| Crystal | Space group | Case | Functional | Remark | Result |
|---|---|---|---|---|---|
| MnP-type PtSi | - | +4.5% [010]/[100] shear strain | r²SCAN+SOC | - | density of states within about 0.2 eV of the Fermi level 0.236 states/eV per atom; energy relative to the unstrained cell 4.931 meV/atom; shear stress 2.275 GPa |
| MgSnO3 | R3c | - | SOGGA11-X | - | computed smallest direct gap 6.284 eV |
| K3BrI2 | P-3m1 | - | SevenNet-l3i5 (machine-learned potential) | - | formation energy -1.68 eV per atom |
| ZnRhHf4 | P4/mmm | +3% biaxial strain in (001), no Poisson relaxation | HSE06 | - | density of states within about 0.2 eV of the Fermi level 0.423 states/eV per atom; energy relative to the unstrained cell 30.87 meV/atom; mean in-plane stress, positive in tension 8.143 GPa |
| AlCdCrF6 | P312 | - | PBEsol+DMFT | - | largest lasting moment of a d shell in the paramagnet 2.936 μB; largest instantaneous moment of a d shell 3.016 μB |
| Ru2YGeSi | I4mm | +3% biaxial strain in (001), no Poisson relaxation | r²SCAN | doubtful: the average over energy may be far from the value at the Fermi level itself, and can even change the other way | density of states within about 0.2 eV of the Fermi level 0.433 states/eV per atom |
| Al5CoY | P4/mmm | - | AM05 | - | density of states within about 0.2 eV of the Fermi level 0.277 states/eV per atom |
| CdAs2 | I4122 | uniaxial [110] strain of -2.25%, laterally clamped | HSE06 | - | lowest optical phonon at the zone centre (negative if imaginary) 52.36 cm⁻¹ |
| IrPtLaGe2 | I-4m2 | - | LAK | - | volume 19.6 Å³ per atom |
| CdMgSeTe | R3m | using the MgZnSeTe cell parameters | r²SCAN | - | mean distance to the nearest neighbour 2.589 Å; mean distance from the Cd site to its 4 nearest neighbours 2.677 Å |
| Mg2Sr3BaSb4 | Cm | - | MACE-MPA-0 (machine-learned potential) | - | shear modulus (Hill average) 14.42 GPa; Young's modulus (Hill average) 37.34 GPa; Poisson's ratio (Hill average) 0.294; longitudinal speed of sound in a polycrystal 3.365 km/s; transverse speed of sound in a polycrystal 1.816 km/s; elastic Debye temperature 183.6 K |
| SnPdPt | C2/m | - | PET-OMat-S (machine-learned potential) | - | bulk modulus 133 GPa |
| L10 IrMn | P4/mmm | +1.8% shear strain between [110] and [001] | mBEEF | - | net magnetic moment 0.00 μB per atom |
| PbAg2Br4 | C2/m | - | GFN1-xTB (tight binding) | - | volume 30.2 Å³ per atom |
| PtSn2Se6 | P-31m | ε_biax = +1.5% in the (0001) plane | rVV10 | - | energy relative to the unstrained cell 3.701 meV/atom; mean in-plane stress, positive in tension 1.523 GPa |
| PbMg4S3Se2 | C2/m | - | PBEsol | - | volume 20.3 Å³ per atom |